Neutral interstitial technetium in monoclinic Cl3KTc (Cc) (cell size N_atoms = 40) was studied in r²SCAN, where its net spin magnetic moment per cell equals 1 μ_B and its max. atomic spin moment ms equals 0.821 μ_B. A bromine substitutional on sulfur in tetragonal Ag3CrS4 (I-42m) (1-in-16 replacement) was studied in HSE06, where its net spin magnetic moment per cell equals 5 μ_B and its max. atomic spin moment ms equals 2.233 μ_B. Within HSE06, a neutral P-on-Ga antisite in GaAl3P2As2 (Amm2) (32-atom cell) (remark: doubtful) is found to have a net spin magnetic moment per cell of 0.500 μ_B and a max. atomic spin moment ms of 0.052 μ_B. A neutral zirconium-site vacancy in monoclinic GeO8TiZr2 (C2/m) (cell size N_atoms = 36) was studied in PBEsol (remark: doubtful: the moment doesn't fit the electron count, so bands are partly filled on this k-mesh), where its net spin magnetic moment per cell equals 3.388 μ_B and its max. atomic spin moment ms equals 0.373 μ_B. Within vdW-DF-C09, a cadmium substitutional on silver (site 2 of 2) in tetragonal Ag2LiSbSe4 (I-4) (1-in-8 replacement) (remark: doubtful) is found to have a net spin magnetic moment per cell of 0.000 μ_B and a max. atomic spin moment ms of 0.000 μ_B. Within HISS, Br substituting for Se (site 1 of 3) in Cr7Se8 (C2/m) (1 in 16) is found to have a net spin magnetic moment per cell of 7.176 μ_B and a max. atomic spin moment ms of 3.552 μ_B. A copper substitutional on magnesium in trigonal ordered Mg0.25Cd0.75S (P3m1) (1-in-4 replacement) was studied in PBEsol (remark: doubtful: the moment doesn't fit the electron count, so bands are partly filled on this k-mesh), where its net spin magnetic moment per cell equals 0.796 μ_B and its max. atomic spin moment ms equals 0.282 μ_B. Neutral interstitial scandium in orthorhombic NbPt2ScSn2 (Pmn21) (cell size N_atoms = 24) was studied in MS1, where its net spin magnetic moment per cell equals 2.988 μ_B and its max. atomic spin moment ms equals 1.247 μ_B. Within r²SCAN, a neutral Nb-on-Mo antisite (site 2 of 2) in a sheet of NbMo2Se6 (27-atom cell) (remark: doubtful: the moment doesn't fit the electron count, so bands are partly filled on this k-mesh) is found to have a net spin magnetic moment per cell of 3.738 μ_B and a max. atomic spin moment ms of 0.409 μ_B. Within PBEsol, a nickel substitutional on copper in orthorhombic CuHg2InS4 (Pmn21) (1-in-4 replacement) is found to have a net spin magnetic moment per cell of 1.074 μ_B and a max. atomic spin moment ms of 0.687 μ_B. A tellurium substitutional on vanadium in rhombohedral strontium orthovanadate (Sr3V2O8) (R-3m) (1-in-4 replacement) was studied in r²SCAN (remark: doubtful), where its net spin magnetic moment per cell equals 0.442 μ_B and its max. atomic spin moment ms equals 0.097 μ_B. A tellurium substitutional on bismuth in rhombohedral Au3Bi2KRb2 (R-3m) (1-in-8 replacement) was studied in r2SCAN+rVV10 (remark: doubtful), where its net spin magnetic moment per cell equals 0.000 μ_B and its max. atomic spin moment ms equals 0.000 μ_B. A neutral phosphorus-site vacancy (site 1 of 2) in triclinic Al3AsPSb (P1) (cell size N_atoms = 48) was studied in LDA (remark: doubtful), where its net spin magnetic moment per cell equals 0.486 μ_B and its max. atomic spin moment ms equals 0.047 μ_B. Within r²SCAN, a neutral boron-site vacancy (site 2 of 2) in rhombohedral Al3B2P5 (R3m) (cell size N_atoms = 30) (remark: doubtful: the moment doesn't fit the electron count, so bands are partly filled on this k-mesh) is found to have a net spin magnetic moment per cell of 1.262 μ_B and a max. atomic spin moment ms of 0.184 μ_B. Ir substituting for Nb in Ba2LaNbO6 (C2/m) (1 in 4) was studied in rev-vdW-DF2, where its net spin magnetic moment per cell equals 2 μ_B. Within PBEsol, neutral nitrogen on the carbon site (next to 3 Hf and 3 V) in trigonal C2Hf5N4V (P3m1) (cell size N_atoms = 48) (remark: doubtful) is found to have a net spin magnetic moment per cell of 0.183 μ_B. Within PBEsol+SOC, Bi substituting for Si in beta-cristobalite SiO2 (I-42d) (25% Bi) is found to have a net spin magnetic moment per cell of 1 μ_B, a max. atomic spin moment ms of 0.269 μ_B and a largest absolute orbital contribution to an atom's magnetic moment of 0.002 μ_B. Within PBEsol, P substituting for Se (site 3 of 3) in Mg3Zn5S5Se3 (Pm) (1 in 6) (remark: doubtful: the moment doesn't fit the electron count, so bands are partly filled on this k-mesh) is found to have a net spin magnetic moment per cell of 0.556 μ_B and a max. atomic spin moment ms of 0.149 μ_B. Within PBEsol, a ruthenium substitutional on aluminum in CsCl-type rhodium aluminide (12.5% Ru doping) (remark: doubtful) is found to have a net spin magnetic moment per cell of 1.557 μ_B. A ruthenium substitutional on copper in chalcopyrite BCuSe2 (I-42d) (1-in-8 replacement) was studied in r²SCAN (remark: doubtful), where its net spin magnetic moment per cell equals 0.999 μ_B and its max. atomic spin moment ms equals 0.682 μ_B. Within LDA, a neutral phosphorus-site vacancy (site 3 of 4) in rhombohedral Al4CdP4Se (R3m) (cell size N_atoms = 40) (remark: doubtful: the moment doesn't fit the electron count, so bands are partly filled on this k-mesh) is found to have a net spin magnetic moment per cell of 0.556 μ_B and a max. atomic spin moment ms of 0.033 μ_B. Within PBEsol, Be substituting for In in corundum-type In2O3 (R-3c) (1 in 12) is found to have a net spin magnetic moment per cell of 1 μ_B and a max. atomic spin moment ms of 0.216 μ_B. Within WC, a titanium substitutional on aluminum (site 2 of 2) in rhombohedral Al6GaP7 (R3) (1-in-12 replacement) is found to have a net spin magnetic moment per cell of 1 μ_B and a max. atomic spin moment ms of 0.636 μ_B. Within BEEF-vdW, a selenium substitutional on bromine in rhombohedral Br6PbRb4 (R-3c) (8.33% Se doping) is found to have a net spin magnetic moment per cell of 0.999 μ_B and a max. atomic spin moment ms of 0.320 μ_B. Within PBEsol, Mo substituting for Ta in Mg4AlTaO8 (F-43m) (1 in 4) is found to have a net spin magnetic moment per cell of 1 μ_B and a max. atomic spin moment ms of 0.520 μ_B. Within LDA, neutral interstitial nitrogen in orthorhombic AlGa5N6 (C222) (cell size N_atoms = 24) is found to have a net spin magnetic moment per cell of 1 μ_B and a max. atomic spin moment ms of 0.234 μ_B. Within PBEsol+SOC, a neutral carbon-site vacancy in rhombohedral C2K2MgO6 (R-3m) (cell size N_atoms = 44) is found to have a net spin magnetic moment per cell of 3.999 μ_B, a max. atomic spin moment ms of 1.028 μ_B and a largest absolute orbital contribution to an atom's magnetic moment of 0.002 μ_B. A neutral interstitial nitrogen atom in monoclinic Co3Cu2 (Cm) (cell size N_atoms = 30) was studied in r²SCAN (remark: doubtful), where its net spin magnetic moment per cell equals 32.1 μ_B. Within PBEsol, a cobalt substitutional on zinc in chalcopyrite zinc tin phosphide (12.5% Co doping) (remark: doubtful: the moment doesn't fit the electron count, so bands are partly filled on this k-mesh) is found to have a net spin magnetic moment per cell of 0.736 μ_B and a max. atomic spin moment ms of 0.428 μ_B. Within r²SCAN, a copper substitutional on iron in orthorhombic Br4FeLi2 (Cmmm) (1-in-4 replacement) is found to have a net spin magnetic moment per cell of 13 μ_B and a max. atomic spin moment ms of 3.725 μ_B. A neutral O vacancy (site 2 of 4) in MnVP2O8F2 (P-1) (28-atom cell) was studied in r2SCAN+rVV10, where its net spin magnetic moment per cell equals 10 μ_B and its max. atomic spin moment ms equals 3.413 μ_B. A tantalum substitutional on calcium in scheelite-type calcium molybdate (1-in-4 replacement) was studied in r²SCAN, where its net spin magnetic moment per cell equals 3 μ_B.